Within r2SCAN meta-GGA, the neutral nickel vacancy (V_Ni) in NiCu3 [#123] (32-site supercell, μ_Ni at the Ni-rich limit) is found to have a formation energy of 1.17 eV.
Within r2SCAN meta-GGA, an indium-on-aluminum substitution (In_Al) in Ti5Al2C3 MAX phase (25% In doping) is found to have an a-axis length of 3.083 Å, a c of 48.82 Å, a mean dopant–neighbour distance over the 12 closest atoms of 3.051 Å and a relative change in volume per atom of 1.712 %.
Within r2SCAN meta-GGA, a lithium-on-copper substitution (Li_Cu) (6-fold site) in CuFeSb [#166] (1 in every 8 substituted) is found to have a D(E) averaged from about 0.4 eV below to about 0.4 eV above EF of 0.585 states/eV per atom, a degree of spin polarisation around EF of -36.13 %, a net μ_spin per cell of 18.11 Bohr magnetons and a maximum spin magnetic moment on a single atom of 2.450 Bohr magnetons.
Within optB88-vdW, Zr2VCo2Cu [#12] is found to have an atomic volume of 14.6 A^3/atom.
Within HSE06 hybrid DFT, K2SrZn2Se2S2 [#8] is found to have a formation energy per atom of -1.34 eV per atom.
Within DFT (PBEsol), Ca2LaInSe3S [Pm] is found to have a bulk modulus K of 48 GPa.
A neutral palladium interstitial (Pd_i) in Ba5Pd2Bi [#69] (pure-element reservoirs, 32-atom supercell) was studied in r2SCAN+SOC (remark: doubtful: it includes the strain energy of another functional's geometry), where its formation energy equals -0.12 eV.
A (001) film of ErTiGe (about 8 Å thick, with La for the outermost Er) was studied in DFT (PBEsol), where its D(E) averaged from about 0.2 eV below to about 0.2 eV above EF equals 0.909 states/eV per atom, its degree of spin polarisation around EF equals -17.04 % and its maximum spin magnetic moment on a single atom equals 0.328 Bohr magnetons.